DFT results

| Compound | Space group | System | Functional | Remark | Result |
|---|---|---|---|---|---|
| YAG (Y3Al5O12) | Ia-3d | substitutional S on the O site (S(O)) | HSE | - | nearest-neighbor S-O distance (charge state +6) 1.51 Å; sulfur displacement from the lattice site in the +6 charge state 1.50 Å; nearest-neighbor S-O distance (charge state +4) 1.59 Å; sulfur displacement from the lattice site in the +4 charge state 1.22 Å; nearest-neighbor S-O distance (charge state +2) 1.67 Å; sulfur displacement from the lattice site in the +2 charge state 0.71 Å |
| In at the Σ7 symmetric tilt grain boundary with [0001] tilt axis and (21-30) boundary plane in hcp Ru | - | solute coverage of one atom per 0.61 nm² | r²SCAN | not checked against measurements; the host has moments that may be an artifact | free surface segregation energy E_seg (bulk Ru substitutional reference, most stable site on either fracture surface, exothermic negative) -2.85 eV |
| AlEt3 adsorbed on amorphous SiO2 with 4.1 Si-CH3 per nm² | - | coverage 0.69 per nm², reacted: split into AlC4H10 (on O) and C2H5 (on Si), 1 Al-C bond opened | r²SCAN+rVV10 | not checked against measurements; one small patch, and a learned potential made the glass; counts from the monomer, though the vapour can be largely dimers; other products may be lower | E_ads for reactive adsorption from the gas phase (negative if exothermic) -1.77 eV |
| amorphous InGaZnO4 | - | O atom (bonded to 1 In, 1 Ga and 2 Zn; 3.11 Å from the defect) at interstitial H (charge -1; as a hydroxyl; nearest metals Ga at 2.2 Å, Zn at 2.4 Å, Ga at 2.4 Å, In at 2.9 Å and Ga at 3.0 Å) | r²SCAN | such values missed their lab check; a learned potential made the glass; metals trap two of the electrons, and in HSE06 such forms are almost never as stable as charge +1; includes a lasting rearrangement of the glass; the sign means little, as η is near 1 | ¹⁷O C_Q -2.61 MHz; EFG tensor asymmetry 0.91 |
| polar orthorhombic (Pca21) HfO2 with Ba on 3.12% of the cation sites and compensating vacancies on 1.56% of the O sites | - | (111) film at +2% biaxial strain, one quasi-random Hf31BaO63 cell, lowest unconstrained path found for polarization reversal in 32 formula units | HSE06 on r²SCAN+rVV10 geometries | not checked against measurements | energy barrier for polarization reversal 39.2 meV per formula unit |
| gas-phase dissociation InMeF2⁺ → InMeF⁺ + F | - | - | ωB97M-V//ωB97X-D3(BJ) | not checked against measurements | E_diss at 0 K 1.41 eV |
| non-crystalline In-Zn oxide of metal composition In:Zn = 2:1 | - | In atom (neighbours O at 2.05, 2.13, 2.14 and 2.17 Å; H at 1.85 and 2.41 Å; nearest metal Zn at 3.17 Å; 1.85 Å from the defect) at an O vacancy holding two H (charge +1; as two H on metals; the missing O was bonded to 3 In and 1 Zn; nearest metals In at 2.2 Å, In at 2.2 Å, In at 2.5 Å, Zn at 2.6 Å and In at 3.3 Å) | LAK on r²SCAN geometries | a learned potential made the glass; the structure isn't a minimum in HSE06; this form is never the stable one in HSE06 | atomic s spin population ρs in the PAW sphere -0.004 electrons; α minus β p-electron population in the atom's PAW sphere -0.004 electrons; nd↑ − nd↓ in the atom's PAW sphere 0.006 electrons |
| a-La2Si2O7 | - | reaction Si-O + H2O → Si-OH + H-O of one molecule with one Si-O bond, 3 typical bonds, averaged | rev-vdW-DF2 on r²SCAN+rVV10 geometries | barely checked against measurements; a learned potential made the glass; probably about 0.2 eV too low, to judge by coupled cluster on molecules; the search is unsure in glasses with a metal; at some sites the attacked bond doesn't fully break; a higher saddle may lie on the way; at some sites a higher saddle may lie on the way | transition-state energy relative to the gas-phase molecule and pristine glass 1.08 eV |
| β-Si3N4(0001) with 6.0 NH2 and 6.0 NH per nm² | - | surface N atom (bonded to Si, and to Ta of the adsorbate; accepting an H bond from N; level with the adsorbate-free surface's top heavy atom) beside the adsorbed product of the step N-TaCl4* + NH3 → N-TaCl3(NH2)* + HCl (earlier: TaCl5 binds at N-H and loses Cl as HCl), coverage 0.67 per nm² | HSE06 ΔSCF on r²SCAN+rVV10 geometries | its lab check passed, but had no case like this; the product may have lower forms | EB(N 1s) (adsorbate-free surface E_vac = 0, calibrated to one experimental line) 400.10 eV; N 1s core-level shift with respect to the substrate line -0.34 eV |
| W | Im-3m | tungsten interstitial at an edge dislocation with Burgers vector b = 1/2⟨111⟩, slip vector 1/2⟨111⟩ on (110), line sense along ⟨112⟩, one defect per 7.7 Å of dislocation length | GGA-PBEsol | the same calculation in r2SCAN missed its lab check; may not be converged with the cell's size | defect–dislocation interaction energy, with attraction counted as positive 9.11 eV |
| monoclinic Ga2O3 | - | O-site vacancy (V(O)), charge 0, on the O site with 3 Ga at 1.84 to 1.94 Å, atom: O with 3 Ga at 1.84 to 1.96 Å, 2.8 Å from the defect | r²SCAN ΔSCF | such values missed their lab check | O 1s binding energy shift with respect to the corresponding site in the pristine bulk 0.17 eV; O 1s core-level binding energy shift relative to the average over O sites in the perfect crystal -0.05 eV; O 1s BE shift due to initial-state effects, relative to the same lattice site in the pristine bulk 0.27 eV; core-hole screening component of the oxygen 1s XPS chemical shift vs. the same crystallographic site in the defect-free crystal -0.10 eV |
| Si | Fd-3m | interstitial Fe at the Frank partial of interstitial type, Burgers vector 1/3⟨111⟩, line along ⟨110⟩, fault plane (111), core structure: 5/7 ring, with every atom fourfold, one defect per 15.4 Å of line | r²SCAN | an electronic state is unsure | dNN(Fe) at the dislocation core, q = +1 2.26 Å; Löwdin charge on Fe at the dislocation core in charge state +1 0.72 e; m_Hirshfeld(Fe) at the dislocation core, q = +1 2.40 μB; distance of the lowest-energy site from the dislocation core centre, charge state +1 1.8 Å; ΔV/V (Voronoi) of its most favorable site in the clean core (q = +1) 0.0 % |
| Si0.5Ge0.5(100)-(2×1), with one H on each dimer atom | - | etch step (*Si)2Ge(OH)2 + H2O(g) → (*Si)Ge(OH)3 + *SiH (H2O breaking the Ge-Si back bond; once the site has reacted with 1 H2O), at the Ge that starts bonded to O at 1.79, O at 1.80, Si at 2.40 and Si at 2.41 Å, whose 2.41 Å bond breaks, 1.22 nm² cell | r²SCAN+rVV10 | one random arrangement of the alloy | Ge-O distance at the transition state (a bond that the reaction forms) 2.01 Å; Si-H distance at the transition state (a bond that the reaction forms) 2.23 Å; scissile O–H bond length in the transition structure 1.00 Å; scissile Ge–Si bond length in the transition structure 3.45 Å |
| H⁻ production by DEA to gas-phase IrH(CO) with Ir(CO) as the neutral fragment | - | - | ωB97M-V//ωB97X-D3(BJ) | not checked against measurements; includes a large, rough spin-orbit shift | thermodynamic threshold (T = 0 K) 1.87 eV |
| lanthanum-doped wurtzite Al0.75Sc0.25N (8.33% of cation sites) | - | (0001) film, εxx = εyy = +2%, single SQS cell (Al32Sc12La4N48) | r²SCAN+rVV10 | not checked against measurements | unit-cell parameter a 3.358 Å; lattice parameter c 4.985 Å |
| O at the bcc Mo Σ19 (116)[1-10] symmetric tilt boundary | - | solute coverage of one atom per 0.61 nm² | r²SCAN | not checked against measurements | surface segregation energy from an interstitial site in bulk Mo, solute at its most stable site on either fracture surface (negative if bound) -4.25 eV |